Calculated properties

## Sb4 Te1 Y5 (space group I4/m)
r²SCAN+rVV10 results
mean Bader charge (Y): 1.73 e
mean Bader charge (Sb): -1.80 e
mean Bader charge (Te): -1.45 e

## Ni6 Pt2 Sb1 (space group P-1)
r2SCAN meta-GGA results
mean Bader charge (Ni): 0.14 e
mean Bader charge (Pt): -0.64 e
mean Bader charge (Sb): 0.47 e

## Mo1 Pt12 Rh3 (space group P4/mmm)
r2SCAN meta-GGA results
mean Bader charge (Mo): 1.29 e
mean Bader charge (Rh): 0.24 e
mean Bader charge (Pt): -0.17 e

## B4 La1 Mo3 O12 (space group R32)
r²SCAN+U results
mean Bader charge (La): 2.27 e
mean Bader charge (Mo): 2.06 e
mean Bader charge (B): 2.42 e
mean Bader charge (O): -1.51 e

## ordered Na0.5Li0.5TaSe2 (space group P-3m1)
r2SCAN meta-GGA results
mean Bader charge (Na): 0.84 e
mean Bader charge (Li): 0.89 e
mean Bader charge (Ta): 1.44 e
mean Bader charge (Se): -1.15 e

## SrAgAsO4 (space group Cmcm)
r2SCAN meta-GGA results
mean Bader charge (Ag): 0.66 e
mean Bader charge (Sr): 1.67 e
mean Bader charge (As): 2.81 e
mean Bader charge (O): -1.28 e

## La2Ni3CuSb4 (space group P-4m2)
r2SCAN meta-GGA results
mean Bader charge (La): 1.54 e
mean Bader charge (Ni): -0.41 e
mean Bader charge (Cu): -0.16 e
mean Bader charge (Sb): -0.42 e

## barium calcium tungsten oxide (Ba2CaWO6) (space group R-3)
r2SCAN meta-GGA results
mean Bader charge (Ba): 1.60 e
mean Bader charge (Ca): 1.57 e
mean Bader charge (W): 3.13 e
mean Bader charge (O): -1.32 e